Calculated properties

adlayer of CuCp on Al/Cu-terminated η2-CuAl(001) (axes b < c < a), 1.48 nm² cell; rev-vdW-DF2 (remark: not checked against measurements); mean formation energy per adsorbate (0.7 per nm², against Cu(s), CH4(g) and H2(g)) 5.29 eV; mean formation energy per adsorbate (1.4 per nm², against Cu(s), CH4(g) and H2(g)) 5.21 eV; mean formation energy per adsorbate (2.0 per nm², against Cu(s), CH4(g) and H2(g)) 5.27 eV; mean formation energy per adsorbate (2.7 per nm², against Cu(s), CH4(g) and H2(g)) 5.26 eV; mean formation energy per adsorbate (3.4 per nm², against Cu(s), CH4(g) and H2(g)) 5.42 eV; mean formation energy per adsorbate (4.1 per nm², against Cu(s), CH4(g) and H2(g)) 5.56 eV
atomic N adlayer on Si/Ti-terminated Ti5Si3(0001), 1.44 nm² cell; RPBE//rev-vdW-DF2 (remark: not checked against measurements); mean formation energy per adsorbate (2.1 per nm², against N2(g)) -3.49 eV; mean formation energy per adsorbate (4.2 per nm², against N2(g)) -2.39 eV
adlayer of acac on Al/Cu-terminated θ-CuAl2(101), 1.41 nm² cell, acac: acetylacetonate; RPBE//rev-vdW-DF2 (remark: not checked against measurements); mean formation energy per adsorbate (0.7 per nm², against CH4(g), H2O(g) and H2(g)) 5.17 eV; mean formation energy per adsorbate (1.4 per nm², against CH4(g), H2O(g) and H2(g)) 5.26 eV; mean formation energy per adsorbate (2.1 per nm², against CH4(g), H2O(g) and H2(g)) 5.48 eV; mean formation energy per adsorbate (2.8 per nm², against CH4(g), H2O(g) and H2(g)) 5.66 eV; mean formation energy per adsorbate (3.6 per nm², against CH4(g), H2O(g) and H2(g)) 5.93 eV
surface-bound N,N'-dimethylacetamidinato ligands on Al-terminated NiAl (100), 1.49 nm² cell, Me-amd: N,N'-dimethylacetamidinate; r²SCAN+rVV10//rev-vdW-DF2 (remark: not checked against measurements); mean formation energy per adsorbate (0.7 per nm², against CH4(g), NH3(g) and H2(g)) 1.96 eV; mean formation energy per adsorbate (1.3 per nm², against CH4(g), NH3(g) and H2(g)) 2.01 eV; mean formation energy per adsorbate (2.0 per nm², against CH4(g), NH3(g) and H2(g)) 2.09 eV; mean formation energy per adsorbate (2.7 per nm², against CH4(g), NH3(g) and H2(g)) 2.13 eV; mean formation energy per adsorbate (3.3 per nm², against CH4(g), NH3(g) and H2(g)) 2.41 eV; mean formation energy per adsorbate (4.0 per nm², against CH4(g), NH3(g) and H2(g)) 2.87 eV